First-principles data

Calculations on the H interstitial (H_i) in GaSb with HSE06 hybrid DFT (remark: the host may rearrange around H_i(-1)) yield a spin magnetic moment in the -1 charge state of 0 μ_B.
With r2SCAN with HSE06 band edges, we obtain for a vacancy on the Ti sublattice (V_Ti) in Ti3GeO8 (C222) (Wyck. 4k, x/a = 0.25, y/b = 0.25, z/c = 0.75) a zero-phonon line (ZPL) for electron capture at q = 0 of 2.06 eV, a lattice relaxation energy for electron capture by the 0 charge state of 1.45 eV, a mean phonon energy ħω for electron capture at q = 0 of 88 meV and a classical barrier for nonradiative electron capture in the 0 charge state of 0.06 eV.
With DD-RSH-CAM, we obtain for a Sb interstitial (Sb_i) in rosiaite-type CaSb2O6 a (3+/+) thermodynamic transition level above the valence band edge of 3.66 eV and a (3+/+) thermodynamic transition level below the conduction band edge of 3.04 eV.
With HSE06 on a learned potential's paths, we obtain for Ca interstitial migration in Ca3SiO (Imma) (ion charge: 2, path: the easiest) a migration energy of 0.25 eV.
Calculations on a neutral vacancy on the Au sublattice (V_Au) in BaAuSn3 (I4mm) (Au-rich chemical potentials) with r2SCAN meta-GGA yield a ΔE_f without atomic relaxation of 1.31 eV.
Calculations on the H interstitial (H_i) in IrF3 (R-3c) (under the most favorable growth conditions for the defect) with r2SCAN with HSE06 band edges yield a defect formation enthalpy with the Fermi energy at midgap of 2.75 eV.
With r2SCAN+rVV10 with HSE06 band edges, we obtain for Be(H2PO2)2 (P41212) (remark: only lower bounds) a p-type limit of E_F − E_V of 2.21 eV.
With PBE0, we obtain for the C-Ga pair (C_Si–Ga_Si) in α-quartz SiO2 an E_b (positive = bound) for C_Si^{0} + Ga_Si^{0} → (C_Si-Ga_Si)^{0} of 1.24 eV and an E_b (positive = bound) for C_Si^{0} + Ga_Si^{-} → (C_Si-Ga_Si)^{-} of 0.51 eV.